DFT results

PBEsol on HSE06 geometries predicts that an yttrium–vacancy defect pair (Y$_{Hf}$–V$_{O}$) in ferroelectric orthorhombic HfO$_{2}$ (charge +2, spin 1/2, on the O site with 3 Hf at a mean 2.10 Å, about C1 symmetry, nucleus: Hf with 7 O at 2.05 to 2.21 Å, 2.13 Å from the atom with the most spin) (remark: the electron may be partly the host's own; the isotropic part lacks core polarization) has an isotropic hyperfine coupling constant of ¹⁷⁷Hf of -17.1 MHz and a ¹⁷⁷Hf anisotropic hyperfine parameter b (A∥ = a + 2b) of 0.42 MHz.